Calculated properties

## SiO$_{2}$(101) (α-cristobalite, 4.9 single silanols/nm²), reaction O-H* + O-AlMe(OiPr)* → (O)2Al(OiPr)* + CH4 (later ligand exchange; following O-H* + AlMe2(OiPr) → O-AlMe(OiPr)* + CH4; the grafted Al is bonded to one O and one OH of the surface), periodic cell with a 1.63 nm² cross section
r²SCAN+rVV10 results
equilibrium length of the product's newly created Al-O bond: 1.72 Å

## hydroxylated α-Al$_{2}$O$_{3}$(0001), with 15.3 bridging OH per nm², reaction O-H* + Al(iBu)3 → O-Al(iBu)2* + isobutane (first ligand exchange), periodic cell with a 1.37 nm² cross section
r²SCAN+rVV10 results
equilibrium length of the product's newly created Al-O bond: 1.78 Å